First-principles data

According to DFT-r2SCAN, a rhodium atom occupying a silver lattice site in InAgTe2 (space group I-42d) (1 in every 10 substituted) has a total spin magnetic moment of the cell of 2 μB and a highest spin moment of any atom of 1.117 μB.
According to DFT-PBEsol, S substituting for Cl in Cs2NaBiCl6 (space group Fm-3m) (1 in 18) has a total spin magnetic moment of the cell of 1 μB and a highest spin moment of any atom of 0.655 μB.
At the BEEF-vdW level, a gallium atom occupying a zinc lattice site in ZnLiCl3 (space group Cmc2_1) (1 in every 6 substituted) shows a total spin magnetic moment of the cell of 1 μB and a highest spin moment of any atom of 0.353 μB.
According to r2SCAN+rVV10, an arsenic atom occupying a selenium lattice site (site 5 of 6) in CdMgSe2 (space group P3m1) (1 in every 24 substituted) (remark: doubtful: the moment doesn't fit the electron count, so bands are partly filled on this k-mesh) has a total spin magnetic moment of the cell of 0.778 μB and a highest spin moment of any atom of 0.364 μB.
According to DFT-PBEsol, a vanadium atom occupying a nickel lattice site in In3Ni2 (space group P-3m1) (1 in every 12 substituted) (remark: doubtful) has a total spin magnetic moment of the cell of 2.236 μB.
At the r2SCAN+D4 level, Si substituting for N (next to 4 In) in In4GaN5 (space group I-4) (1 in 15) shows a total spin magnetic moment of the cell of 1.074 μB and a highest spin moment of any atom of 0.255 μB.
According to DFT-r2SCAN, a fluorine atom occupying an oxygen lattice site (site 1 of 3) in Ruddlesden–Popper Ta2SrK2O7 (1 in every 14 substituted) (remark: doubtful) has a total spin magnetic moment of the cell of 0.249 μB and a highest spin moment of any atom of 0.055 μB.
According to DFT-PBEsol, a palladium atom occupying a rhodium lattice site in RhK4O5 (space group I4) (1 in every 4 substituted) (remark: doubtful: the moment doesn't fit the electron count, so bands are partly filled on this k-mesh) has a total spin magnetic moment of the cell of 10.9 μB and a highest spin moment of any atom of 1.172 μB.
According to DFT-r2SCAN, a neutral Hf vacancy in HfTiSi2O8 (space group C222) (48-atom cell) has a total spin magnetic moment of the cell of 4 μB and a highest spin moment of any atom of 1.002 μB.
At the DFT-HSE06 level, a neutral I vacancy (5-fold site) in alpha-Cs2CdI4 (space group P21/m) (28-atom cell) (remark: doubtful) shows a total spin magnetic moment of the cell of 1 μB.
According to r2SCAN+rVV10, Ga substituting for Co in hcp Co (space group P63/mmc) (1 in 36) (remark: doubtful) has a total spin magnetic moment of the cell of 60.24 μB.
According to DFT-r2SCAN, a neutral strontium vacancy in Sr2GeO4 (space group I4/mmm) (supercell of 35 atoms) has a total spin magnetic moment of the cell of 2 μB and a highest spin moment of any atom of 0.189 μB.
At the PBEsol+U level, Cu substituting for Si in thortveitite (Sc2Si2O7) (space group C2/m) (25% Cu) shows a total spin magnetic moment of the cell of 3 μB and a highest spin moment of any atom of 0.992 μB.
According to DFT (LDA), a zinc atom occupying a silicon lattice site (site 1 of 2) in coesite (SiO2) (1 in every 8 substituted) has a total spin magnetic moment of the cell of 2 μB and a highest spin moment of any atom of 0.287 μB.
At the DFT-PBEsol level, a neutral As vacancy (site 6 of 6) in In2Ga5As6Sb (space group Imm2) (28-atom cell) (remark: doubtful) shows a total spin magnetic moment of the cell of 0.359 μB and a highest spin moment of any atom of 0.033 μB.
According to PBEsol+D3, Zn substituting for Na (site 2 of 2) in KNa2BiBr6 (space group R3) (1 in 6) has a total spin magnetic moment of the cell of 1 μB and a highest spin moment of any atom of 0.336 μB.
At the DFT (LDA) level, As substituting for P in H2MnPCO6 (space group C2/m) (1 in 4) shows a total spin magnetic moment of the cell of 20 μB and a highest spin moment of any atom of 4.822 μB.
At the MVS level, a neutral bromine vacancy in BaH2O7Br2 (space group C2/c) (supercell of 24 atoms) shows a total spin magnetic moment of the cell of 1.003 μB and a highest spin moment of any atom of 0.378 μB.
According to rVV10, a germanium atom occupying a bismuth lattice site (site 1 of 3) in InBi3Se6 (space group Cm) (1 in every 9 substituted) (remark: doubtful: the moment doesn't fit the electron count, so bands are partly filled on this k-mesh) has a total spin magnetic moment of the cell of 0.555 μB and a highest spin moment of any atom of 0.062 μB.
According to DFT (LDA), an antimony atom occupying a tellurium lattice site in AlGaTeS (space group P3m1) (1 in every 9 substituted) (remark: doubtful) has a total spin magnetic moment of the cell of 0.292 μB and a highest spin moment of any atom of 0.074 μB.
According to DFT-r2SCAN, a tin atom occupying an arsenic lattice site in Ga3InP2As2 (space group Amm2) (1 in every 8 substituted) (remark: doubtful) has a total spin magnetic moment of the cell of 0.222 μB and a highest spin moment of any atom of 0.033 μB.
At the r2SCAN+D3(BJ)-ATM level, an indium atom occupying a zinc lattice site (site 3 of 6) in Zn6Mg2S7Se (space group P3m1) (1 in every 18 substituted) (remark: doubtful: the moment doesn't fit the electron count, so bands are partly filled on this k-mesh) shows a total spin magnetic moment of the cell of 0.875 μB and a highest spin moment of any atom of 0.207 μB.
According to DFT-r2SCAN, a silver atom occupying a palladium lattice site in Ni2PdSc (space group P4/mmm) (1 in every 8 substituted) (remark: doubtful) has a total spin magnetic moment of the cell of 3.913 μB.
At the DFT-PBEsol level, a neutral bromine vacancy in a sheet of Bi2O2ClBr (24-atom simulation cell, biaxially strained in-plane by -2%) (remark: doubtful: the moment doesn't fit the electron count, so bands are partly filled on this k-mesh) shows a total spin magnetic moment of the cell of 0.778 μB and a highest spin moment of any atom of 0.037 μB.